Computed values

When the reaction CH* → C* + H* on Si-terminated MnP-type RhSi(011) (axes b < a < c) is calculated with optB88-vdW//rev-vdW-DF2 (remark: not checked against measurements), the ΔE of reaction with adsorbates at infinite separation is 0.55 eV.

We ran GGA-PBEsol on ZrO2:Lu (Pca2₁, 6.25% cation-site substitution, 1.56% of O sites vacant for charge balance) (zero stress, single Zr30Lu2O63 SQS, homogeneous polarization switching via Pbcm, O ions crossing the cation planes) (remark: the same calculation in r2SCAN+rVV10 missed its lab check; real films switch at far lower fields) and found that its ideal coercive field from the steepest point of the switching energy profile, forward is 16.0 MV/cm and its intrinsic coercive field for backward switching, from the steepest slope of the energy path is 14.9 MV/cm.

When Si2Cl6(ads) → 2 SiCl3(ads) on TaSi2(10-12) with Si termination is calculated with r²SCAN+rVV10//rev-vdW-DF2 (remark: not checked against measurements), the ΔE of reaction with adsorbates at infinite separation is -1.26 eV.

When the Ga_Si defect 2.5 Å beneath the Ni/Si-terminated (111) surface of NiSi (indexed with b < a < c) is calculated with BEEF-vdW on rescaled rev-vdW-DF2 geometries (remark: the same calculation in rev-vdW-DF2 missed its lab check on pure metals), the ΔE_sub (Ga from GaH3(g) − 3/2 H2(g), Si to Si(s)) is -1.02 eV and the segregation energy E_seg with respect to the same type of site at a depth of 4.9 Å (negative if this site is favoured) is 0.09 eV.

We ran r²SCAN with semicore states on an O atom (bonded to 1 In, 1 Ga and 1 Zn at 1.84 to 2.15 Å) in amorphous multicomponent oxide with In, Ga and Zn cations in a mole ratio of 2:1:1 (undefected host, quenched structure no. 4) (remark: such values missed their lab check; a learned potential made the glass) and found that its ¹⁷O NMR quadrupolar coupling parameter C_Q is 5.15 MHz.

When a self-standing TiO2(100) film of 6 cationic layers derived from the bulk brookite structure (indices referred to a 9.2 × 5.4 × 5.1 Å cell, 1 O adsorbed as peroxide per 28 Å² surface cell on each side) is calculated with HSE06 on r²SCAN+rVV10 geometries (remark: not checked against measurements; these methods wrongly put other TiO2 phases below rutile), the energy with respect to bulk rutile (P42/mnm) and gas-phase O2 at 0 K is 352.8 meV per cation and the ΔE_bulk of the parent crystal vs. rutile (P42/mnm) is -41.7 meV per cation.

When gaseous RhF(NH2) (name: amidofluororhodium) is calculated with ωB97M-V//ωB97X-D3(BJ) (remark: a ground state's spin is unsure), the ground state multiplicity M is 4.

When an adatom of H on free-standing puckered monolayer GeSe is calculated with r²SCAN+rVV10 (remark: not checked against measurements), the ΔHf(q = 0) vs H2 gas is 1.00 eV.

When the reaction CH3CH2CH3* → CH3CH2CH2* + H* on Ir(111) is calculated with harmonic transition-state theory on RPBE//rev-vdW-DF2, the log10 of the reverse rate constant in s⁻¹ at 300 °C, per site at unit coverages is 7.7 and the log10 of the reaction probability per incident gas molecule at 300 °C is -12.4.

When a Zn atom (bonded to 4 O; 3.07 Å from the defect) at an O vacancy holding two H (charge 0; as two H on metals; the missing O was bonded to 2 In and 2 Zn; nearest metals Zn at 2.1 Å, Zn at 2.2 Å, In at 2.2 Å, In at 2.5 Å and Zn at 3.5 Å) in amorphous multicomponent oxide with In, Ga and Zn cations in a mole ratio of 1:1:2 is calculated with r²SCAN (remark: such values missed their lab check; a learned potential made the glass), the ⁶⁷Zn quadrupolar coupling constant C_Q is 26.3 MHz and the η (EFG) is 0.72.

We ran harmonic transition-state theory on rev-vdW-DF2 on NbI2* → NbI* + I* on the Si-terminated NbSi2(10-12) surface (remark: this method missed its lab check on barriers; the surface itself rearranges) and found that its log₁₀ of the forward rate constant kf (s⁻¹) at 200 °C is 8.4, its log₁₀ of the forward rate constant kf (s⁻¹) at 300 °C is 9.2 and its log₁₀ of the forward rate constant kf (s⁻¹) at 400 °C is 9.7.

We ran transition-state theory on r²SCAN+rVV10 on the reaction AlMe3 → C3H8Al* + H* (by C-H scission; AlMe3 = trimethylaluminium) on clean (0001) facet of Ru (in-plane cell area 1.01 nm², pressure of the gas 10 Pa) (remark: this method missed its lab check on sticking probabilities; a lower path may exist; other bonds change too; with estimated vibrations) and found that its log10 of the net rate per site in s⁻¹ at 150 °C, for this reaction in the absence of competing ones is 4.5, its log10 of the net rate per site in s⁻¹ at 250 °C, for this reaction in the absence of competing ones is 4.4, its log10 of the net rate per site in s⁻¹ at 350 °C, for this reaction in the absence of competing ones is 4.4 and its log10 of the net rate per site in s⁻¹ at 450 °C, for this reaction in the absence of competing ones is 4.4.